DFT results

SevenNet-l3i5+D3(BJ) (machine-learned potential) gives Cd3MgTe6Zn2 (P3m1) ((0001)-plane biaxial strain: +1%) an energy relative to the unstrained cell of 1.404 meV/atom and a mean in-plane stress, positive in tension of 0.685 GPa.
MACE-MPA-0 (machine-learned potential) gives a nanosheet of Hf2Se6V (under an in-plane biaxial strain of -1.2%) an energy relative to the unstrained cell of 2.379 meV/atom and a mean in-plane stress, positive in tension of -0.841 N/m.
rev-vdW-DF2 gives MoNbSe8W2 (Pmm2) (uniaxial strain ε = +2% along [001]) an energy relative to the unstrained cell of 4.058 meV/atom and a uniaxial stress, positive in tension of 3.083 GPa.
DFT-PBEsol gives Li4NbO4 (I4/m) (+1.5% biaxial strain in the (001) plane, other dimensions held) an energy relative to the unstrained cell of 2.544 meV/atom and a mean in-plane stress, positive in tension of 2.631 GPa.
PET-OMat-S (machine-learned potential) gives a nanosheet of MoNbS4 (under an in-plane biaxial strain of +2%) an energy relative to the unstrained cell of 10.04 meV/atom and a mean in-plane stress, positive in tension of 2.421 N/m.
MEAM (force field) gives AlN ((11-20)-plane biaxial strain: +1.6%) an energy relative to the unstrained cell of 5.319 meV/atom and a mean in-plane stress, positive in tension of 5.219 GPa.
DFT-PBEsol predicts that rock-salt ClLi (Fm-3m) ((001)-plane biaxial strain: -1%) has an energy relative to the unstrained cell of 0.745 meV/atom and a mean in-plane stress, positive in tension of -0.754 GPa.
DFT-PBE predicts that Ge3Si2Sn (Imm2) ((001)-plane biaxial strain: -1.2%) has an energy relative to the unstrained cell of 2.770 meV/atom and a mean in-plane stress, positive in tension of -1.489 GPa.